DFT results

Formula; Symmetry; Case; Functional; Remark; Result
PdPt3Se8; R-3m; 2D sheet, 1 layer; HSE06+D3(BJ); -; ionization potential 6.01 eV
TiLi2KCsSe4; P2; -; LMBJ; -; theoretical band gap 2.48 eV
MnK2Cl4Br2; I4/mmm; -; vdW-DF-C09; doubtful; hole mass (harmonic mean over directions) 1.382 m_e
Nb5Ta4Ti (110) surface; P4/mmm; 9.3 Å film; hybrid DFT (HSE06); -; theoretical band gap 0.00 eV
ilmenite-type VCuO3; R-3; -; r2SCAN+rVV10; -; "theoretical widest gap near the Fermi level 0.705 eV; theoretical gap between filled and empty levels 0.705 eV"
CdSn3Te4; Cmmm; -; DFT (LDA); -; density of states within about 0.4 eV of the Fermi level 0.239 states/eV per atom
NbTi4CN4; I4/mmm; -; hybrid DFT (HSE06); doubtful: it includes the strain energy of another functional's geometry; energy of formation -1.57 eV per atom
Pd3Cr; Fmmm; neutral Pd-site vacancy (VPd) (site 1 of 3), 32-atom cell; PBEsol+DMFT; -; "largest lasting moment of a d shell in the paramagnet 4.301 μB; largest instantaneous moment of a d shell 4.395 μB"